formula	system	functional	result
pre-reactive complex in the gas-phase reaction of MoOF4 with Si(OCH3)(OSiH3)3 to give MoO(CH3O)F3 and SiF(OSiH3)3	singlet; second reactant: a molecular model of a methoxy group; surface modeled: silica	ωB97X-D3(BJ)	entropy relative to the separated reactants at 298 K and 1 bar -202.2 J/(mol K); Hirshfeld charge of the first reactant fragment -0.04 e
product complex of the gas-phase silylation Ru(EtCp)2 + SiH4 → Ru(EtCp)(SiH3) + EtCpH	singlet; EtCpH: 1-ethylcyclopentadiene	ωB97X-D3(BJ)	entropy relative to the separated reactants at 298 K and 1 bar -155.8 J/(mol K); internuclear distance R(C–Si) of the additional bond between the two reactant fragments 2.96 Å; Mayer bond order of the additional C–Si bond between the two reactants 0.12; Hirshfeld charge of the first reactant fragment 0.16 e